compound, case, method, remark, result
low-density amorphous structure of InGaZnO4 at 5.53 grams per cubic centimetre, "O atom (bonded to 1 In, 1 Ga and 2 Zn; 3.31 Å from the defect) at interstitial H (charge -1; as a hydroxyl; nearest metals Ga at 2.6 Å, Ga at 2.7 Å, Zn at 2.8 Å, In at 2.9 Å and In at 3.0 Å)", HSE06 on r2SCAN geometries, "such values missed their lab check; a learned potential made the glass; metals trap two of the electrons, and in HSE06 such forms are almost never as stable as charge +1; includes a lasting rearrangement of the glass", electric quadrupole coupling constant C_Q of the O-17 nucleus -3.42 MHz
a-In–Ga–Zn–O with cation ratio In:Ga:Zn = 2:1:1, "O atom (neighbours In at 2.09 Å (which has 5 O), In at 2.16 Å (6 O), Zn at 2.33 Å (5 O), In at 2.38 Å (6 O); 2.59 Å from the defect) at interstitial H (charge -1; as H on metal; nearest metals Ga at 1.6 Å, Zn at 2.4 Å, In at 2.7 Å, In at 3.3 Å and In at 3.3 Å)", DFT-r2SCAN, such values missed their lab check; a learned potential made the glass; usually not the lowest form at this charge, electric quadrupole coupling constant C_Q of the O-17 nucleus 3.62 MHz; asymmetry parameter η of the electric field gradient tensor 0.56
amorphous In-Ga-Zn oxide (In:Ga:Zn = 1:3:2), "O atom (neighbours Ga at 1.86 Å (which has 5 O), Zn at 2.00 Å (5 O), In at 2.20 Å (6 O), Zn at 2.40 Å (4 O); 2.91 Å from the defect) at interstitial H (charge -1; as H on metal; nearest metals Zn at 1.6 Å, Ga at 2.2 Å, Zn at 2.7 Å, Ga at 2.9 Å and In at 3.0 Å)", LAK on r2SCAN geometries, such values missed their lab check; a learned potential made the glass; usually not the lowest form at this charge, electric quadrupole coupling constant C_Q of the O-17 nucleus 3.71 MHz; asymmetry parameter η of the electric field gradient tensor 0.45
amorphous In-Ga oxide (In:Ga = 1:2), "O atom (bonded to 3 Ga; 3.08 Å from the defect) at an O vacancy (charge +2; the missing O was bonded to 1 In and 2 Ga; nearest metals Ga at 1.7 Å, Ga at 1.9 Å, In at 2.2 Å, In at 3.2 Å and Ga at 3.5 Å)", HSE06 on r2SCAN geometries, such values missed their lab check; a learned potential made the glass, electric quadrupole coupling constant C_Q of the O-17 nucleus 6.36 MHz
amorphous In-Ga-Zn oxide (In:Ga:Zn = 3:1:2), "O atom (bonded to 2 In and 2 Zn; 3.58 Å from the defect) at an O vacancy holding two H (charge +2; as one H on metal and a hydroxyl; the missing O was bonded to 2 In, 1 Ga and 1 Zn; nearest metals In at 2.0 Å, In at 2.2 Å, Ga at 2.2 Å, Zn at 2.9 Å and Ga at 3.4 Å)", DFT-r2SCAN, such values missed their lab check; a learned potential made the glass, electric quadrupole coupling constant C_Q of the O-17 nucleus 2.76 MHz; asymmetry parameter η of the electric field gradient tensor 0.47
amorphous In-Ga-Zn oxide (In:Ga:Zn = 1:1:4), "O atom (bonded to 2 In, 1 Ga and 1 Zn; 3.06 Å from the defect) at interstitial H (charge -1; as H on metal; nearest metals Zn at 1.6 Å, Zn at 1.8 Å, In at 2.9 Å, Zn at 3.0 Å and In at 3.3 Å)", DFT-r2SCAN, such values missed their lab check; a learned potential made the glass; usually not the lowest form at this charge, electric quadrupole coupling constant C_Q of the O-17 nucleus -2.70 MHz; asymmetry parameter η of the electric field gradient tensor 0.66
a-In–Ga–Zn–O with cation ratio In:Ga:Zn = 10:1:1, "O atom (bonded to 3 In and 1 Ga at 1.91 to 2.47 Å), defect-free, melt-quenched sample 2", HSE06 on r2SCAN geometries, such values missed their lab check; a learned potential made the glass, electric quadrupole coupling constant C_Q of the O-17 nucleus 2.45 MHz
amorphous Ga-Zn oxide (Ga:Zn = 2:1), "O atom (bonded to 2 Ga and 1 Zn; 2.84 Å from the defect) at an O vacancy holding one H (charge +1; as H on metal; the missing O was bonded to 3 Ga; nearest metals Ga at 1.8 Å, Ga at 2.0 Å, Ga at 2.3 Å, Zn at 3.2 Å and Ga at 3.3 Å)", LAK on r2SCAN geometries, such values missed their lab check; a learned potential made the glass, electric quadrupole coupling constant C_Q of the O-17 nucleus 3.97 MHz
a-In–Ga–Zn–O with cation ratio In:Ga:Zn = 4:2:3, "O atom (bonded to 1 In, 1 Ga and 2 Zn at 1.84 to 2.41 Å), defect-free, melt-quenched sample 1", DFT-r2SCAN, "such values missed their lab check; a learned potential made the glass; the sign means little, as η is near 1", electric quadrupole coupling constant C_Q of the O-17 nucleus -2.95 MHz; asymmetry parameter η of the electric field gradient tensor 0.91
a-In-Ga-O (cation ratio In:Ga = 2:1), "O atom (bonded to 2 In and 2 Ga; 2.82 Å from the defect) at an O vacancy holding two H (charge 0; as two H on metals; the missing O was bonded to 3 In and 1 Ga; nearest metals Ga at 1.9 Å, In at 2.2 Å, In at 2.3 Å, In at 2.5 Å and In at 3.4 Å)", HSE06 on r2SCAN geometries, such values missed their lab check; a learned potential made the glass, electric quadrupole coupling constant C_Q of the O-17 nucleus -2.39 MHz
a-In–Ga–Zn–O with cation ratio In:Ga:Zn = 1:2:1, "O atom (bonded to 2 Ga and 1 Zn; 2.40 Å from the defect) at an O vacancy holding one H (charge -1; as H on metal; the missing O was bonded to 1 In and 2 Ga; nearest metals In at 1.6 Å, Ga at 1.7 Å, Ga at 2.0 Å, Zn at 3.4 Å and In at 3.8 Å)", DFT-r2SCAN, "such values missed their lab check; a learned potential made the glass; metals trap two of the electrons, and in HSE06 such forms are almost never as stable as charge +1", electric quadrupole coupling constant C_Q of the O-17 nucleus 4.69 MHz; asymmetry parameter η of the electric field gradient tensor 0.20
a-In–Ga–Zn–O with cation ratio In:Ga:Zn = 2:1:3, "O atom (bonded to 1 In, 1 Ga and 2 Zn; 3.18 Å from the defect) at an O vacancy holding one H (charge -1; as H on metal; the missing O was bonded to 2 In and 1 Zn; nearest metals Zn at 1.8 Å, In at 2.1 Å, In at 2.3 Å, In at 3.3 Å and In at 3.4 Å)", HSE06 on r2SCAN geometries, "such values missed their lab check; a learned potential made the glass; metals trap two of the electrons, and in HSE06 such forms are almost never as stable as charge +1; includes a lasting rearrangement of the glass", electric quadrupole coupling constant C_Q of the O-17 nucleus -1.60 MHz
a-In-Ga-O (cation ratio In:Ga = 3:1), "O atom (neighbours In at 2.03 Å (which has 6 O), In at 2.06 Å (4 O), In at 2.39 Å (6 O), In at 2.42 Å (6 O); 2.51 Å from the defect) at an O vacancy holding two H (charge 0; as two H on metals; the missing O was bonded to 3 In; nearest metals In at 1.9 Å, In at 2.1 Å, In at 2.1 Å, In at 3.7 Å and In at 3.7 Å)", LAK on r2SCAN geometries, such values missed their lab check; a learned potential made the glass, electric quadrupole coupling constant C_Q of the O-17 nucleus 2.62 MHz; asymmetry parameter η of the electric field gradient tensor 0.85
a-In–Ga–Zn–O with cation ratio In:Ga:Zn = 3:1:1, "O atom (bonded to 3 In; 3.84 Å from the defect) at an O vacancy (charge 0; the missing O was bonded to 4 In; nearest metals In at 1.9 Å, In at 2.0 Å, In at 2.6 Å, In at 2.6 Å and In at 3.6 Å)", LAK on r2SCAN geometries, such values missed their lab check; a learned potential made the glass, electric quadrupole coupling constant C_Q of the O-17 nucleus -3.93 MHz
amorphous In-Ga-Zn oxide (In:Ga:Zn = 1:1:2), "O atom (bonded to 2 In, 1 Ga and 1 Zn; 2.94 Å from the defect) at interstitial H (charge -1; as H on metal; nearest metals Zn at 1.7 Å, In at 2.1 Å, Zn at 2.3 Å, Ga at 2.6 Å and In at 3.2 Å)", HSE06 on r2SCAN geometries, such values missed their lab check; a learned potential made the glass; usually not the lowest form at this charge, electric quadrupole coupling constant C_Q of the O-17 nucleus 2.79 MHz
a-In–Ga–Zn–O with cation ratio In:Ga:Zn = 2:1:2, "O atom (bonded to 2 Ga and 1 Zn; 2.90 Å from the defect) at an O vacancy holding two H (charge +2; as one H on metal and a hydroxyl; the missing O was bonded to 1 In, 1 Ga and 2 Zn; nearest metals Zn at 1.8 Å, Zn at 2.0 Å, Ga at 2.2 Å, In at 2.9 Å and Zn at 3.3 Å)", HSE06 on r2SCAN geometries, such values missed their lab check; a learned potential made the glass, electric quadrupole coupling constant C_Q of the O-17 nucleus 5.08 MHz
amorphous In-Ga oxide (In:Ga = 1:1), "O atom (bonded to 3 In and 1 Ga; 3.10 Å from the defect) at an O vacancy holding one H (charge +1; as H on metal; the missing O was bonded to 2 In and 2 Ga; nearest metals In at 2.2 Å, Ga at 2.4 Å, Ga at 2.4 Å, In at 2.8 Å and Ga at 3.4 Å)", LAK on r2SCAN geometries, such values missed their lab check; a learned potential made the glass, electric quadrupole coupling constant C_Q of the O-17 nucleus -2.72 MHz
a-In-Zn-O (cation ratio In:Zn = 1:1), "O atom (bonded to 3 In and 1 Zn; 3.78 Å from the defect) at interstitial H (charge -1; as a hydroxyl; nearest metals Zn at 2.4 Å, Zn at 2.5 Å, In at 2.5 Å, In at 2.6 Å and In at 2.7 Å)", LAK on r2SCAN geometries, "such values missed their lab check; a learned potential made the glass; it may ionize in a larger cell; metals trap two of the electrons, and in HSE06 such forms are almost never as stable as charge +1; includes a lasting rearrangement of the glass", electric quadrupole coupling constant C_Q of the O-17 nucleus 1.73 MHz
non-crystalline Ga2O3, "O atom (bonded to 4 Ga; to 3 Ga without the defect; 3.51 Å from the defect) at interstitial H (charge -1; as H on metal; nearest metals Ga at 1.6 Å, Ga at 2.3 Å, Ga at 2.6 Å, Ga at 2.7 Å and Ga at 3.1 Å)", LAK on r2SCAN geometries, "such values missed their lab check; a learned potential made the glass; usually not the lowest form at this charge; includes a lasting rearrangement of the glass; the sign means little, as η is near 1", electric quadrupole coupling constant C_Q of the O-17 nucleus -3.00 MHz
a-In–Ga–Zn–O with cation ratio In:Ga:Zn = 4:1:1, "O atom (bonded to 2 In and 2 Zn; to 2 In and 1 Zn without the defect; 3.65 Å from the defect) at an O vacancy holding one H (charge -1; as H on metal; the missing O was bonded to 4 In; nearest metals Ga at 1.7 Å, In at 1.7 Å, In at 1.8 Å, In at 3.2 Å and Zn at 3.6 Å)", LAK on r2SCAN geometries, "such values missed their lab check; a learned potential made the glass; it may ionize in a larger cell; metals trap two of the electrons, and in HSE06 such forms are almost never as stable as charge +1", electric quadrupole coupling constant C_Q of the O-17 nucleus 3.98 MHz
a-In–Ga–Zn–O with cation ratio In:Ga:Zn = 5:1:3, "O atom (bonded to 3 In and 1 Zn at 1.99 to 2.28 Å) (the higher in coupling of 2 such), defect-free, melt-quenched sample 3", HSE06 on r2SCAN geometries, such values missed their lab check; a learned potential made the glass, electric quadrupole coupling constant C_Q of the O-17 nucleus 2.56 MHz
a-In-Ga-O (cation ratio In:Ga = 1:5), "O atom (bonded to 3 Ga; 3.75 Å from the defect) at interstitial H (charge -1; as H on metal; nearest metals Ga at 1.5 Å, Ga at 2.5 Å, In at 2.5 Å, Ga at 3.0 Å and Ga at 3.2 Å)", HSE06 on r2SCAN geometries, "such values missed their lab check; a learned potential made the glass; usually not the lowest form at this charge; includes a lasting rearrangement of the glass; the sign means little, as η is near 1", electric quadrupole coupling constant C_Q of the O-17 nucleus -3.94 MHz
a-Ga-Zn-O (cation ratio Ga:Zn = 1:5), "O atom (bonded to 4 Zn; 3.00 Å from the defect) at an O vacancy holding one H (charge -1; as H on metal; the missing O was bonded to 1 Ga and 2 Zn; nearest metals Zn at 1.8 Å, Zn at 2.1 Å, Zn at 2.7 Å, Zn at 2.7 Å and Ga at 2.9 Å)", HSE06 on r2SCAN geometries, "such values missed their lab check; a learned potential made the glass; metals trap two of the electrons, and in HSE06 such forms are almost never as stable as charge +1", electric quadrupole coupling constant C_Q of the O-17 nucleus 1.33 MHz
a-In-Zn-O (cation ratio In:Zn = 1:5), "O atom (bonded to 1 In and 3 Zn; 3.41 Å from the defect) at interstitial H (charge +1; as a hydroxyl; nearest metals Zn at 2.5 Å, Zn at 2.5 Å, Zn at 2.5 Å, Zn at 2.6 Å and Zn at 2.7 Å)", DFT-r2SCAN, such values missed their lab check; a learned potential made the glass, electric quadrupole coupling constant C_Q of the O-17 nucleus -2.48 MHz; asymmetry parameter η of the electric field gradient tensor 0.24